DFT results

Crystal & System & Functional & Remark & Result \\
\hline
SiH$_3$* → SiH$_2$* + H* on the Si-terminated tetragonal WSi$_2$(112) surface & - & r2SCAN+rVV10//rev-vdW-DF2 & not checked against measurements & surface reaction energy ΔE, each adsorbate in its own cell -0.56 eV \\
dissociation of adsorbed CH$_2$CCH$_2$ into adsorbed CH$_2$CCH and H on Ru(10$\bar{1}$1) & - & r2SCAN+rVV10//rev-vdW-DF2 & not checked against measurements & surface reaction energy ΔE, each adsorbate in its own cell -0.57 eV \\
bare W(110) & reaction HfI4 → HfI3* + I*, 1.13 nm² cell & RPBE//r2SCAN+rVV10 & not checked against measurements; other bonds change too & energy of the adsorbed products relative to the separated reactants -2.72 eV \\
a-Si:H supercell of composition H$_{12}$Si$_{108}$ (hydrogen atomic fraction 10%) & reaction Si-H + H2O → Si-OH + H2 of one molecule with one Si-H bond, at one 1.5 Å bond picked for a low transition state, with the attacked Si bonded to H at 1.50, Si at 2.30, Si at 2.32 and Si at 2.32 Å, and the leaving H to 1 Si & rev-vdW-DF2 on r2SCAN+rVV10 geometries & the same calculation in r2SCAN+rVV10 missed its lab check on reaction energies; a learned potential made the glass; some cells of the glass have a lower form & E(reacted glass) + E(gas-phase by-product) − E(pristine glass) − E(gas-phase reactant) -0.74 eV \\
the reaction CH3CO* → CH3C* + O* on Ir(111) & - & r2SCAN+rVV10//rev-vdW-DF2 & not checked against measurements & surface reaction energy ΔE, each adsorbate in its own cell -0.24 eV \\
the reaction HN(CH3)2* → N(CH3)2* + H* on Si-terminated Mo5Si3(110) & - & r2SCAN+rVV10//rev-vdW-DF2 & not checked against measurements & surface reaction energy ΔE, each adsorbate in its own cell -0.78 eV \\
the reaction SiF3N(CH3)2* → N(CH3)2* + SiF3* on Si-terminated hexagonal MoSi2(10-11) & - & r2SCAN+rVV10//rev-vdW-DF2 & not checked against measurements & surface reaction energy ΔE, each adsorbate in its own cell -0.61 eV \\
reaction Cu(cod)* → Cu* + cod* on Cu(111) & cod: 1,5-cyclooctadiene & optB88-vdW//rev-vdW-DF2 & this method puts whole depositions too far uphill & surface reaction energy ΔE, each adsorbate in its own cell 0.76 eV \\
amorphous Al$_2$O$_3$ surface bearing 7.2 OH groups per nm² & reaction O-H* + MoO2Cl2 → O-MoO2Cl* + HCl at a full inhibitor layer of butyltrihydroxysilane (bound by Si(nBu)(OH)3 + OH* → SiC4H11O3* + H2O; 3.6 per nm²), supercell area of 1.11 nm² & r2SCAN+rVV10 & not checked against measurements; one patch of a glass that a learned potential made; the separated products may be too high; the slab has a lower form & net reaction energy with reactants and products at infinite separation -0.02 eV \\
dissociation of adsorbed CH$_2$N into adsorbed CH$_2$ and N on Mo(111) & - & RPBE//rev-vdW-DF2 & not checked against measurements & surface reaction energy ΔE, each adsorbate in its own cell -0.50 eV \\
α-cristobalite SiO2(101) with 4.9 single silanols per nm² & reaction O-Zr(C5H5)(NMe2)2* + H → O-Zr(C5H5)(NMe2)(NMeCH2)* + H2 (hydrogen abstraction by a radical; following O-H* + ZrCp(NMe2)3 → O-Zr(C5H5)(NMe2)2* + HNMe2; the grafted Zr is bonded to one O of the surface), 1.63 nm² cell & RPBE//r2SCAN+rVV10 & not checked against measurements & reaction energy after byproduct desorption, relative to the separated reactants -0.80 eV; relative energy of the adsorbed product state before desorption (separated reactants = 0) -0.78 eV; gaseous product desorption energy -0.01 eV \\
clean TiN(100) surface & reaction [C2H5O]* + Hf(NMe2)4 → NMe2* + [C2H5O]Hf(NMe2)3 (Hf(NMe2)4 = tetrakis(dimethylamido)hafnium) at a full inhibitor layer of ethanol (bound by EtOH → C2H5O* + ½ H2; 6.7 per nm²), less one molecule per cell,, supercell area of 1.78 nm² & rev-vdW-DF2//r2SCAN+rVV10 & not checked against measurements; other bonds change too & energy of the adsorbed products relative to the separated reactants -0.03 eV; net reaction energy with reactants and products at infinite separation 0.27 eV \\
Al–Cp bond cleavage in CpAl(CH$_3$CH(CH$_2$)CH$_3$)2* yielding Al(CH$_3$CH(CH$_2$)CH$_3$)2* and surface-bound Cp on the Al/Co termination of CoAl(110) & - & r2SCAN+rVV10//rev-vdW-DF2 & this method puts whole depositions too far uphill; the slab's lower magnetic state isn't used & surface reaction energy ΔE, each adsorbate in its own cell -0.01 eV \\
the reaction ZrCl3* → ZrCl2* + Cl* on Si-terminated ZrSi2(021) (axes c < a < b) & - & rev-vdW-DF2 & this method puts whole depositions too far uphill & surface reaction energy ΔE, each adsorbate in its own cell 0.00 eV \\
otherwise bare Si(001)-(2×1) & reaction SiH2CH3* → SiH(CH3)* + H* (decomposition of an adsorbed fragment; the group's H moves to a surface Si atom that is bonded to its site, and its Si atom bonds to a surface Si atom that is bonded to its site) at neighbouring atoms of two dimers in one row (Si-SiH2CH3 and Si-H), surface supercell of 2.36 nm² & rev-vdW-DF2//r2SCAN+rVV10 & not checked against measurements; a bare dimer is flat rather than buckled in some state; a structure isn't fully relaxed; its electronic state is in doubt & reaction energy for forming the product at the most favorable site found -0.63 eV \\
amorphous HfO$_2$ surface bearing 6.7 OH groups per nm² & reaction OH* + Hthd → thd* + H2O (Hthd = 2,2,6,6-tetramethyl-3,5-heptanedione (enol)), supercell area of 2.39 nm² & r2SCAN+rVV10 & not checked against measurements; one patch of a glass that a learned potential made & energy of the adsorbed products relative to the separated reactants -1.51 eV \\
reaction Ni(tmeda)Cl2* + Al* → Ni(tmeda)Cl* + AlCl* on Al/Ni-terminated NiAl(110) & tmeda: tetramethylethylenediamine & rev-vdW-DF2 & this method puts whole depositions too far uphill & surface reaction energy ΔE, each adsorbate in its own cell -2.05 eV \\
step NbI$_2$* + H* → NbI* + HI* on NbSi$_2$(10$\bar{1}$2) with Si termination & - & r2SCAN+rVV10//rev-vdW-DF2 & this method puts whole depositions too far uphill; the surface itself rearranges & surface reaction energy ΔE, each adsorbate in its own cell 1.97 eV \\
otherwise clean GaN(10-10) & reaction H* + H* → H2(g) (recombinative desorption) at two top atoms that surface each other across a trough (Ga-H and N-H), 1.32 nm² cell & ωB97M-V//r2SCAN+rVV10 & not checked against measurements & energy of reaction to the separated products 1.52 eV; E$_{rxn}$, adsorbed final state, no desorption 1.34 eV; product desorption energy 0.18 eV \\
the reaction CH2CCHCCH2* → CH2CCHCCH* + H* on Si-terminated PtSi(011) (axes b < a < c) & - & r2SCAN+rVV10//rev-vdW-DF2 & not checked against measurements & surface reaction energy ΔE, each adsorbate in its own cell -0.28 eV \\
reaction CH2CCH* → CH2C* + CH* on Si/Ti-terminated C54-TiSi2(131) (axes a < b < c) & - & RPBE//rev-vdW-DF2 & not checked against measurements & surface reaction energy ΔE, each adsorbate in its own cell -0.01 eV \\
RuAl(110) with 4.0 Cl per nm² on the terrace & etch step *AlCl + *Cl → AlCl2(g) (the Al is an adatom, and takes Cl from the terrace), cell area 1.00 nm² & rev-vdW-DF2//r2SCAN+rVV10 & not checked against measurements; its electronic state is in doubt; r2SCAN+rVV10's magnetism here may be an artefact; the open-shell product is less sure & E$_{rxn}$ to the isolated products 3.67 eV; E$_{des}$ of the gaseous product 3.50 eV; desorption energy of the gaseous product from its lowest adsorbed form found 3.51 eV \\
Si-rich hydrogenated amorphous silicon nitride (a-SiN:H, 13 at.% H, Si$_{52}$N$_{56}$H$_{16}$ supercell) & reaction Si-Si + HF → Si-F + H-Si of one molecule with one Si-Si bond, representative site, bond length 2.33 Å, first shell of attacked Si: 3 N + 1 Si, first shell of leaving Si: 2 N + 2 Si at 102°, 111°, 134° to the bond & r2SCAN+rVV10 & this method missed its lab check on reaction energies; the glass is a bond-switching model & reaction energy relative to the gas-phase molecule and the pristine glass (negative = exothermic) -1.21 eV \\
SiH$_2$F$_2$* → SiH$_2$F* + F* on the Si-terminated Mo$_3$Si(110) surface & - & r2SCAN+rVV10//rev-vdW-DF2 & not checked against measurements & surface reaction energy ΔE, each adsorbate in its own cell 0.68 eV \\
the reaction Al(CH3CH(CH2)CH3)3* + RhCl(CO)2* → Al(CH3CH(CH2)CH3)3Cl* + Rh(CO)2* on Al/Rh-terminated RhAl(110) & - & optB88-vdW//rev-vdW-DF2 & this method puts whole depositions too far uphill & surface reaction energy ΔE, each adsorbate in its own cell -0.48 eV \\
bond-breaking step that turns adsorbed SiH$_3$CH$_3$ into adsorbed SiH$_2$CH$_3$ plus hydrogen adatom on Co/Si-terminated CoSi(100) & - & optB88-vdW//rev-vdW-DF2 & not checked against measurements & surface reaction energy ΔE, each adsorbate in its own cell -0.18 eV \\
reaction Rh(C2H4)2(acac)* → Rh(C2H4)(acac)* + C2H4* on Rh(211) & acac: acetylacetonate & rev-vdW-DF2 & this method puts whole depositions too far uphill & surface reaction energy ΔE, each adsorbate in its own cell -1.49 eV \\
CH$_2$CC* → CHCC* + H* on the Al-terminated Al$_3$Ta(110) surface & - & optB88-vdW//rev-vdW-DF2 & not checked against measurements & surface reaction energy ΔE, each adsorbate in its own cell -0.13 eV \\
reaction CoO(Cp)* → CoO* + (Cp)* on Co(0001) & - & optB88-vdW//rev-vdW-DF2 & this method puts whole depositions too far uphill & surface reaction energy ΔE, each adsorbate in its own cell 0.52 eV \\
amorphous InGaZnO$_4$ with 6.9 OH groups per square nanometer & reaction O-H* + Si(OEt)4 → O-Si(OEt)3* + EtOH (first ligand exchange), surface supercell of 1.16 nm² & rev-vdW-DF2//r2SCAN+rVV10 & not checked against measurements; one patch of a glass that a learned potential made & net reaction energy including product desorption, from separated reactants to separated products -0.98 eV; reaction energy for the lowest-energy site found, between separated reactants and separated products -1.03 eV; energy change from separated reactants to products still adsorbed on the surface -1.62 eV; product desorption energy 0.64 eV \\
the reaction Hf(NH)I* → HfNI* + H* on Hf/N-terminated HfN(100) & - & rev-vdW-DF2 & this method puts whole depositions too far uphill; the program warned about an electronic state & surface reaction energy ΔE, each adsorbate in its own cell 0.46 eV \\
surface reaction SiFCH$_3$(a) → CH$_3$(a) + SiF(a) over Ni-terminated Ni$_2$Si(100) (δ phase, axes b < a < c) & - & rev-vdW-DF2 & not checked against measurements & surface reaction energy ΔE, each adsorbate in its own cell 0.25 eV \\